Simulation summary

r2SCAN+rVV10 predicts that orthorhombic V3B4 (112) on top of rhombohedral Bi2Se3 (0001) has a d_min (film–substrate) of 2.00 Å and an interface dipole (ID) of -0.16 eV.
a dielectric-dependent hybrid + spin-orbit coupling gives the β-Ga0.75Al1.25O3/β-In0.5Al1.5O3 heterojunction, coherently strained to (010)-oriented β-Ga2O3 (remark: this method failed a lab check: barrier for holes) a ΔEv (β-Ga0.75Al1.25O3 relative to β-In0.5Al1.5O3) of 0.180 eV.